perovskite SrZrO3 with 1 Zn and 2 Nb both substituting for Zr per 8 formula units, lowest arrangement found, stress-free, space group P-1, pseudocubic axes a ≤ b ≤ c
functional: PBEsol on r²SCAN+rVV10 geometries
remark: this method missed its lab check
aa component of the electronic dielectric tensor: 4.84
ion-clamped dielectric constant along b: 4.82
ε^∞_cc: 4.82

(In + Sb)-doped rutile TiO2 (16-f.u. cell, Ti sites substituted with 1 In and 1 Sb), lowest arrangement found, stress-free, space group P1, the ideal rutile cell's axes a ≤ b
functional: PBEsol on r²SCAN+rVV10 geometries
remark: this method missed its lab check; the rutile cell can't hold a distortion that may lower it
aa component of the electronic dielectric tensor: 6.79
ion-clamped dielectric constant along b: 6.78
ε^∞_cc: 8.02

Sn-alloyed SrHfO3 perovskite with 2 Sn on the Hf sublattice per 8 formula units, one quasi-random cell, stress-free, space group P21/m, pseudocubic axes a ≤ b ≤ c
functional: PBEsol on r²SCAN+rVV10 geometries
remark: this method missed its lab check
aa component of the electronic dielectric tensor: 4.36
ion-clamped dielectric constant along b: 4.40
ε^∞_cc: 4.40

8-formula-unit perovskite BaTiO3 cell containing 1 Sc in place of Ti and 1 H on interstitial sites, lowest arrangement found, stress-free, space group P1, pseudocubic axes a ≤ b ≤ c
functional: LDA
remark: the same calculation in PBEsol on the r2SCAN+rVV10 structure missed its lab check
aa component of the electronic dielectric tensor: 5.97
ion-clamped dielectric constant along b: 5.75
ε^∞_cc: 5.69